{"formula": "MoReNi4", "sg": "C2/m", "case": "(100) surface, 3.8 Å film", "xc": "DFT (PBEsol)", "remark": "doubtful: it includes the strain energy of another functional's geometry", "surface formation energy [J/m2]": 3.40}
{"formula": "rhombohedral Ba₂N(112̄0) surface", "sg": "R3̄m", "case": "4.0 Å thin film", "xc": "DFT (PBE)", "surface formation energy [J/m2]": 0.15}
{"formula": "AuCuIn2O4", "sg": "C2/m", "case": "(010) surface, 6.6 Å film", "xc": "PBE+D3(BJ)", "remark": "doubtful: it includes the strain energy of another functional's geometry", "surface formation energy [J/m2]": 1.09}
{"formula": "cubic LiAg₂Ge(1 1 0) surface", "sg": "Fm3̄m", "case": "9.1 Å thin film", "xc": "DFT-LDA", "remark": "doubtful: it includes the strain energy of another functional's geometry", "surface formation energy [J/m2]": 0.90}
{"formula": "2H-GaSb(101̄0) surface", "case": "14.9 Å thin film", "xc": "PBEsol+D3(BJ)", "remark": "doubtful: it includes the strain energy of another functional's geometry", "surface formation energy [J/m2]": 0.74}
{"formula": "rhombohedral CoNiGeSi₃(112̄0) surface", "sg": "R3m", "case": "7.6 Å thin film", "xc": "SevenNet-0 (machine-learned potential)", "surface formation energy [J/m2]": 0.99}
{"formula": "Zn5Se2Te3", "sg": "R3m", "case": "(11-20) surface, 4.3 Å film", "xc": "WC", "remark": "doubtful: it includes the strain energy of another functional's geometry", "surface formation energy [J/m2]": 0.34}
{"formula": "trigonal Hf₂CN(101̄0) surface", "sg": "P3̄m1", "case": "11.0 Å thin film", "xc": "DFT (PBEsol)", "surface formation energy [J/m2]": 2.77}
{"formula": "trigonal Al₂BAs₃(112̄0) surface", "sg": "P3m1", "case": "7.7 Å thin film", "xc": "PET-OMat-S (machine-learned potential)", "surface formation energy [J/m2]": 0.53}
{"formula": "Sc2TiSiO7", "sg": "Cm", "case": "(010) surface, 8.8 Å film", "xc": "SevenNet-0+D3(BJ) (machine-learned potential)", "surface formation energy [J/m2]": 1.47}
{"formula": "trigonal CsInI₂(101̄0) surface", "sg": "P3̄m1", "case": "13.4 Å thin film", "xc": "DFT (PBE)", "surface formation energy [J/m2]": 0.07}
{"formula": "orthorhombic PbSn₃O₈(1 0 0) surface", "sg": "Cmmm", "case": "3.4 Å thin film", "xc": "DFT (PBEsol)", "surface formation energy [J/m2]": 1.52}